First-principles data

At the optB88-vdW level, Rb2Cd2SSe2 (No. 12) (remark: doubtful) shows a hole effective mass (harmonic mean over directions) of 0.725 mₑ.
According to GGA-PBEsol, Cs2KInBr3Cl (No. 6) (remark: doubtful) has a hole effective mass (harmonic mean over directions) of 1.149 mₑ.
According to r²SCAN, K2SnCl2I4 (C2/m) has a hole effective mass (harmonic mean over directions) of 0.911 mₑ.
At the TASK level, Cs2TaSBr5 (No. 107) (remark: doubtful) shows a hole effective mass (harmonic mean over directions) of 1.785 mₑ.
At the r2SCAN+D3(BJ)-ATM level, Rb2MgI2Cl2 (I4/mmm) shows a hole effective mass (harmonic mean over directions) of 0.982 mₑ and a largest normal-mode wavenumber at the simulation cell's Brillouin-zone center of 327.2 1/cm.
According to r2SCAN+D3(BJ), InBiS3 (No. 12) has a hole effective mass (harmonic mean over directions) of 0.795 mₑ.
At the TM level, ordered Mg0.25Zn0.75Se (No. 25) shows a hole effective mass (harmonic mean over directions) of 0.324 mₑ.
At the GGA-PBEsol level, RbScC2S4O2 (No. 2) shows a hole effective mass (harmonic mean over directions) of 0.995 mₑ, a Voigt–Reuss–Hill shear modulus of 11.84 GPa, a VRH Young's modulus of 29.94 GPa, a Poisson's ratio (Voigt–Reuss–Hill average) of 0.264, a speed of sound (longitudinal, polycrystalline) of 3.746 km s⁻¹ and a polycrystalline shear wave velocity of 2.120 km s⁻¹.
At the GGA-PBEsol level, BaMg2P2O8 (R-3) shows a hole effective mass (harmonic mean over directions) of 2.064 mₑ, a Voigt–Reuss–Hill shear modulus of 52.02 GPa, a VRH Young's modulus of 126.1 GPa, an elastic constant C11 of 206.6 GPa and an elastic constant C12 of 64.18 GPa.
At the vdW-DF-cx level, RbK4AuP2 (No. 166) (remark: doubtful) shows a hole effective mass (harmonic mean over directions) of 1.604 mₑ.
According to r²SCAN, CdBi2Te2Se2 (No. 5) has a hole effective mass (harmonic mean over directions) of 0.477 mₑ.
According to HSE, Mg6Se5O (No. 157) (remark: doubtful) has a hole effective mass (harmonic mean over directions) of 0.644 mₑ.
According to r²SCAN, LiICl2 (P63/mmc) has a hole effective mass (harmonic mean over directions) of 0.947 mₑ.
At the DFT-LDA level, MgTlAsCl6 (P312) shows a hole effective mass (harmonic mean over directions) of 1.586 mₑ, a Voigt–Reuss–Hill shear modulus of 7.78 GPa, a VRH Young's modulus of 21.01 GPa, an elastic constant C11 of 47.79 GPa and an elastic constant C12 of 28.80 GPa.
At the r²SCAN level, Ga3BP3As (Amm2) shows a hole effective mass (harmonic mean over directions) of 0.213 mₑ.
According to WC, CaMgSe2 (No. 123) has a hole effective mass (harmonic mean over directions) of 0.315 mₑ.
According to AM05, Ca3SiO5 (No. 215) has a hole effective mass (harmonic mean over directions) of 2.295 mₑ.
At the r²SCAN level, CdHgZn4S4Se2 (No. 8) (remark: doubtful) shows a hole effective mass (harmonic mean over directions) of 0.355 mₑ.
At the vdW-DF-cx level, Sn2Ta3SbO12 (No. 1) shows a hole effective mass (harmonic mean over directions) of 1.317 mₑ.
At the GGA-PBEsol level, Pb4CdSe2Te3 (R3m) shows a hole effective mass (harmonic mean over directions) of 0.179 mₑ, a Voigt–Reuss–Hill shear modulus of 21.61 GPa, a VRH Young's modulus of 56.75 GPa, an elastic constant C11 of 78.92 GPa and an elastic constant C12 of 34.18 GPa.
At the r2SCAN+D3(BJ) level, Al3GaTeSe2S (Pm) shows a hole effective mass (harmonic mean over directions) of 0.500 mₑ, a largest normal-mode wavenumber at the simulation cell's Brillouin-zone center of 454.5 1/cm and an energy of mixing ΔE_mix (reference states: Ga4TeSe2S and Al4TeSe2S, both in space group Pm) of -18.03 meV atom⁻¹.
According to GLLB-SC, BaTiN2 (No. 129) (remark: doubtful) has a hole effective mass (harmonic mean over directions) of 0.919 mₑ.
At the r²SCAN level, Mg4Se3O5 (No. 146) shows a hole effective mass (harmonic mean over directions) of 1.612 mₑ.
At the GGA-PBEsol level, AgCuGa2SeSTe2 (No. 1) (remark: doubtful: the gap is so narrow that the bands may be inverted) shows a hole effective mass (harmonic mean over directions) of 0.108 mₑ.